{"formula": "BiAs2PS6", "sg": "Pm", "xc": "HSE06+D3(BJ)", "remark": "doubtful: it includes the strain energy of another functional's geometry", "energy relative to the composition-weighted average of BiAs3S6 and BiP3S6 in their P21/m forms [meV per atom]": -4.381}